LAK ΔSCF on r2SCAN geometries gives an O atom (neighbours Ga at 1.90 Å (which has 4 O), Ga at 1.90 Å (5 O), Zn at 2.03 Å (5 O), Zn at 2.23 Å (4 O); 3.82 Å from the defect) at an O vacancy holding two H (charge 0; as two H on metals; the missing O was bonded to 2 In and 2 Zn; nearest metals In at 1.9 Å, In at 2.2 Å, Zn at 2.3 Å, Zn at 2.3 Å and Ga at 3.4 Å) in amorphous InGaZnO4 of low density (5.24 g/cm³) (remark: not checked against measurements; a learned potential made the glass) a core-level O 1s binding-energy shift (relative to its element's mean in the defect-free film) of 0.44 eV.

r2SCAN-D4//PBE0-D3(BJ) gives the gas-phase reaction Mo2O4F4 → 2 MoO2F2 (remark: not checked against measurements) a dissociation enthalpy at 298 K of 47.0 kJ/mol.

harmonic transition-state theory on optB88-vdW//rev-vdW-DF2 gives NH₃* → NH₂* + H* on Ru(0001) precovered with 5.9 NH/nm² (supercell area of 1.02 nm²) (remark: the same calculation in rev-vdW-DF2 missed its lab check on clean surfaces' barriers; the layer rearranges into a lower form than its reference) a log10 of the backward rate constant in s⁻¹ (300 °C, per site at unit coverages) of 2.8.

optB88-vdW on rev-vdW-DF2 geometries predicts that an ordered monolayer of the phosphonic acid C18H39O3P (R-PO(OH)2 → RPO3* + H2, R = octadecyl) on unfunctionalized TiN(100) (remark: not checked against measurements; a small difference, which magnifies errors) has a reaction energy per added molecule (on going from 3.20 to 3.74 per nm², negative if favourable) of -3.2 eV.